Calculated properties

* Mg4As7P in P1: r2SCAN meta-GGA density 3.425 g/cm^3, average nearest-neighbour interatomic distance 2.441 Å, lattice parameter a 5.556 Å, unit cell dimension b 5.580 Å, unit-cell parameter c 10.21 Å, average bond length from P to its 2 closest atoms 2.319 Å
* Nb4Se7S in P3m1, #156: r2SCAN+D3(BJ) density 6.119 g/cm^3, average nearest-neighbour interatomic distance 2.555 Å, lattice parameter a 6.940 Å, unit-cell parameter c 6.224 Å, average bond length from Se to its 3 closest atoms 2.600 Å, average bond length from S to its 3 closest atoms 2.468 Å
* Co5RhNi5 in P1, #1: DFT (PBEsol) density 9.701 g/cm^3, average nearest-neighbour interatomic distance 2.435 Å, lattice parameter a 4.288 Å, unit cell dimension b 5.543 Å, unit-cell parameter c 5.555 Å, average bond length from Rh to its 12 closest atoms 2.504 Å
* AgTaSe3 in Cmcm, #63: r2SCAN meta-GGA density 8.163 g/cm^3, average nearest-neighbour interatomic distance 2.619 Å, lattice parameter a 3.544 Å, unit cell dimension b 14.70 Å, unit-cell parameter c 8.213 Å, average bond length from Se to its 4 closest atoms 2.719 Å
* CrWOs6 in P-3m1, #164: r2SCAN meta-GGA density 20.42 g/cm^3, average nearest-neighbour interatomic distance 2.636 Å, lattice parameter a 5.465 Å, unit-cell parameter c 8.657 Å, average bond length from Cr to its 12 closest atoms 2.687 Å
* GeBiSbSe4 in Pm, #6: r2SCAN+rVV10 density 6.399 g/cm^3, average nearest-neighbour interatomic distance 2.776 Å, lattice parameter a 6.985 Å, unit cell dimension b 4.030 Å, unit-cell parameter c 13.47 Å, conventional unit cell angle β 99.97 deg
* Pd4NiPt in P1, #1: DFT (PBEsol) density 13.32 g/cm^3, average nearest-neighbour interatomic distance 2.643 Å, average bond length from Ni to its 11 closest atoms 2.664 Å, average bond length from Pt to its 11 closest atoms 2.690 Å
* Y4Hf2ZrO12 in P1, #1: r2SCAN meta-GGA density 6.628 g/cm^3, average nearest-neighbour interatomic distance 2.107 Å, lattice parameter a 6.299 Å, unit cell dimension b 6.344 Å, unit-cell parameter c 6.534 Å, average bond length from Zr to its 6 closest atoms 2.123 Å
* Hf2TiRu4Al in Pmmm: r2SCAN meta-GGA density 11.28 g/cm^3, average nearest-neighbour interatomic distance 2.691 Å, lattice parameter a 3.160 Å, unit cell dimension b 4.404 Å, unit-cell parameter c 8.845 Å, average bond length from Hf to its 8 closest atoms 2.715 Å
* BaSr3Bi2S in I4mm: HSE06 hybrid DFT density 5.166 g/cm^3, average nearest-neighbour interatomic distance 3.068 Å, lattice parameter a 5.520 Å, unit-cell parameter c 17.94 Å, average bond length from Sr to its 2 closest atoms 2.915 Å, average bond length from Ba to its 2 closest atoms 3.373 Å
* Hf8Al3GaS2 in P1, #1: r2SCAN meta-GGA density 10.26 g/cm^3, average nearest-neighbour interatomic distance 2.490 Å, lattice parameter a 6.032 Å, unit cell dimension b 6.934 Å, unit-cell parameter c 6.967 Å, average distance between each Ga atom and its closest neighbour 2.508 Å
* Ca2Co2BC in Imma, #74: r2SCAN meta-GGA density 3.764 g/cm^3, average nearest-neighbour interatomic distance 2.243 Å, lattice parameter a 4.872 Å, unit cell dimension b 4.875 Å, unit-cell parameter c 16.41 Å, average bond length from C to its 4 closest atoms 1.928 Å
* YBi3O4Se2 in Amm2, #38: HSE06 hybrid DFT density 8.577 g/cm^3, average nearest-neighbour interatomic distance 2.454 Å, lattice parameter a 5.453 Å, unit cell dimension b 5.453 Å, unit-cell parameter c 12.21 Å, average bond length from Bi to its 4 closest atoms 2.287 Å
* Rb2ZrBrCl5 in I4mm, #107: HSE06 hybrid DFT density 3.004 g/cm^3, average nearest-neighbour interatomic distance 2.755 Å, lattice parameter a 7.385 Å, unit-cell parameter c 10.53 Å, average distance between each Br atom and its closest neighbour 2.645 Å, average distance between each Cl atom and its closest neighbour 2.462 Å
* MoW3O8F8 in Imm2, #44: r2SCAN+rVV10 density 6.223 g/cm^3, average nearest-neighbour interatomic distance 1.800 Å, lattice parameter a 5.452 Å, unit cell dimension b 16.52 Å, unit-cell parameter c 5.496 Å, average bond length from W to its 6 closest atoms 1.921 Å
* Zn2HgIn3P3S3 in Cm: HSE06 hybrid DFT density 5.000 g/cm^3, average nearest-neighbour interatomic distance 2.436 Å, lattice parameter a 7.077 Å, unit cell dimension b 12.27 Å, unit-cell parameter c 7.026 Å, conventional unit cell angle β 109.6 deg
* HfTa4Ti3Si4 in Amm2: r2SCAN meta-GGA density 9.992 g/cm^3, average nearest-neighbour interatomic distance 2.600 Å, lattice parameter a 5.042 Å, unit cell dimension b 8.757 Å, unit-cell parameter c 8.720 Å, average bond length from Ti to its 15 closest atoms 3.014 Å
* La2Pt2SiGe3 in Amm2: r2SCAN meta-GGA density 9.115 g/cm^3, average nearest-neighbour interatomic distance 2.666 Å, lattice parameter a 4.384 Å, unit cell dimension b 4.426 Å, unit-cell parameter c 17.16 Å, average bond length from Si to its 3 closest atoms 2.462 Å
* Be2Mg4TeSe2S3 in Cm, #8: HSE06 hybrid DFT density 3.068 g/cm^3, average nearest-neighbour interatomic distance 2.361 Å, lattice parameter a 20.92 Å, unit cell dimension b 3.962 Å, unit-cell parameter c 6.861 Å, conventional unit cell angle β 108.9 deg
* Ga12Sn3Sb6TeS2 in Fmm2, #42: DFT (PBEsol) density 5.330 g/cm^3, average nearest-neighbour interatomic distance 2.558 Å, lattice parameter a 8.546 Å, unit cell dimension b 25.58 Å, unit-cell parameter c 12.06 Å, average bond length from Te to its 4 closest atoms 2.780 Å
* MgPbP2 in I-42d: HSE06 hybrid DFT density 4.649 g/cm^3, average nearest-neighbour interatomic distance 2.559 Å, lattice parameter a 5.952 Å, unit-cell parameter c 11.84 Å, average bond length from Pb to its 4 closest atoms 2.599 Å
* Hf3ZrMo2Si4 in Amm2: r2SCAN meta-GGA density 9.242 g/cm^3, average nearest-neighbour interatomic distance 2.544 Å, lattice parameter a 3.760 Å, unit cell dimension b 9.426 Å, unit-cell parameter c 9.439 Å, average bond length from Hf to its 6 closest atoms 2.730 Å
* MgNiGa in P-62m, #189: r2SCAN meta-GGA density 5.892 g/cm^3, average nearest-neighbour interatomic distance 2.569 Å, lattice parameter a 7.076 Å, unit-cell parameter c 2.978 Å, average bond length from Ni to its 11 closest atoms 2.674 Å
* V3InO6 in R3, #146: r2SCAN meta-GGA density 5.621 g/cm^3, average nearest-neighbour interatomic distance 1.998 Å, lattice parameter a 5.159 Å, unit-cell parameter c 13.98 Å, average bond length from In to its 6 closest atoms 2.197 Å, average bond length from V to its 6 closest atoms 2.032 Å
* LaLu5IrTe2 in Amm2, #38: DFT (PBEsol) density 10.73 g/cm^3, average nearest-neighbour interatomic distance 2.932 Å, lattice parameter a 3.850 Å, unit cell dimension b 14.67 Å, unit-cell parameter c 8.007 Å, average bond length from La to its 2 closest atoms 2.996 Å
* TiNb5Co3Ni3 in Imm2, #44: r2SCAN meta-GGA density 8.634 g/cm^3, average nearest-neighbour interatomic distance 2.508 Å, lattice parameter a 4.212 Å, unit cell dimension b 12.03 Å, unit-cell parameter c 6.570 Å, average bond length from Co to its 13 closest atoms 2.743 Å
* Ga6As5Sb in Cm, #8: HSE06 hybrid DFT density 5.245 g/cm^3, average nearest-neighbour interatomic distance 2.474 Å, lattice parameter a 7.047 Å, unit cell dimension b 12.21 Å, unit-cell parameter c 7.124 Å, conventional unit cell angle β 109.2 deg
* Zn4SiGe3O12 in P-1, #2: DFT (PBEsol) density 6.387 g/cm^3, average nearest-neighbour interatomic distance 1.884 Å, lattice parameter a 4.963 Å, unit cell dimension b 5.042 Å, unit-cell parameter c 7.268 Å, average bond length from Ge to its 6 closest atoms 1.910 Å
* Pd4Pt4SiGe3 in I4mm, #107: DFT (PBEsol) density 13.06 g/cm^3, average nearest-neighbour interatomic distance 2.393 Å, lattice parameter a 5.395 Å, unit-cell parameter c 12.68 Å, average bond length from Ge to its 9 closest atoms 2.630 Å, average bond length from Si to its 9 closest atoms 2.590 Å
* Ta3Nb9Cr4 in Pm-3m, #221: r2SCAN meta-GGA density 10.10 g/cm^3, average nearest-neighbour interatomic distance 2.764 Å, lattice parameter a 6.391 Å, average bond length from Nb to its 8 closest atoms 2.767 Å, average bond length from Ta to its 8 closest atoms 2.770 Å
* Hf3Zr5C4S2O2 in Pm, #6: r2SCAN meta-GGA density 8.494 g/cm^3, average nearest-neighbour interatomic distance 2.331 Å, lattice parameter a 5.806 Å, unit cell dimension b 3.345 Å, unit-cell parameter c 11.60 Å, conventional unit cell angle β 99.71 deg
* Zr6MnPb2 in P-62m, #189: r2SCAN meta-GGA density 8.499 g/cm^3, average nearest-neighbour interatomic distance 2.863 Å, lattice parameter a 8.071 Å, unit-cell parameter c 3.521 Å, average bond length from Pb to its 11 closest atoms 3.173 Å